SnSi6Ge7 (C2), (100) plane strained biaxially by +1%, remaining dimensions unchanged | PET-OMAD-S (machine-learned potential) | energy relative to the unstrained cell 2.240 meV/atom | mean in-plane stress, positive in tension 1.592 GPa
demicheleite-(Br) (BiSBr) (Pnma), ε_[010] = +1.5%, uniaxial | PET-OMat-S+D3(BJ) (machine-learned potential) | energy relative to the unstrained cell 0.872 meV/atom | uniaxial stress, positive in tension 0.667 GPa